Calculated properties

When tris(acetylacetonato)ruthenium adsorbed on a full inhibitor layer of (dimethylamino)trimethylsilane (bound by SiMe3(NMe2) + H* → SiC3H9* + C2H7N; 0.7 per nm²) on methylated a-SiO2 representing SiOCH, with surface densities of 2.8 nm⁻² for Si-CH3 and 1.4 nm⁻² for OH (1.45 nm² supercell) is calculated with transition-state theory on HSE06-D3(BJ)//r2SCAN+rVV10 (remark: not checked against measurements; crowded by its periodic images; one patch of a glass that a learned potential made; the slab may have a lower form; with estimated vibrations), the Arrhenius desorption activation energy of the intact molecule at 250 °C is 1.14 eV, the log10 of the molecular desorption rate constant in s⁻¹ at 150 °C is 5.7, the log10 of the molecular desorption rate constant in s⁻¹ at 250 °C is 8.3 and the log10 of the molecular desorption rate constant in s⁻¹ at 350 °C is 10.1.